DFT results

crystal, space group, case, functional, unit cell dimension a [Å], b lattice parameter [Å], unit cell dimension c [Å], mean distance between the dopant and its 4 nearest neighbours [Å], per-atom volume change ΔV/V0 [%]
Hg2CdS3, "Cmc21, no. 36", "In_Hg center, 1/12 substitution", DFT (r2SCAN), 12.56, 7.255, 6.865, 2.502, 0.943